Computed values

At the PET-MAD, by heating in classical dynamics level, L21 GaNbNi2 (temperature: 1600) shows a temperature of its mean structure's first change of symmetry in dynamics under a universal potential of 150 K.